First-principles data

| compound | symmetry | theory | result |
|---|---|---|---|
| PtSnHfTe6 | Cm | MACE-MPA-0 (machine-learned potential) | lowest optical-branch frequency at the BZ center (negative for an imaginary mode) 24.47 cm⁻¹ |
| Al4NiCoRu2 | P4mm | HISS+SOC | DOS near EF (about ±0.2 eV) 0.211 states/eV per atom |